First-principles data

Task: estimate the MACE-MPA-0+D3(BJ) (machine-learned potential) result for a neutral O monovacancy (VO) (site 2 of 5) in AlPb2TaO6 [Pmm2] (40-atom supercell, referenced to the pure elements).
Answer: formation enthalpy 4.70 eV

Q: What does r2SCAN+rVV10 give for S incorporated on the I sublattice (SI) in AgO4I [I-42m] (1-in-4 replacement) (remark: doubtful: it includes the strain energy of another functional's geometry)?
A: The substitutional energy is -4.56 eV.